Calculated properties

- rhombohedral GeSe, sheet, 1 layer: rev-vdW-DF2 energy of formation -0.08 eV/atom
- Ta2O5 (#65), (010) face, 13.0 Å film: GGA-PBEsol mean distance to the nearest neighbour 1.929 Å, distance between the film's outermost nuclei 11.01 Å, shortest distance between two atoms 1.881 Å
- hexagonal La2O3 (#164), (0001) face, 6.2 Å film: vdW-DF2 ionization energy 5.90 eV
- W5Mo2 (#69), (100) face, 6.4 Å film: GGA-PBE surface energy 3.69 J/m2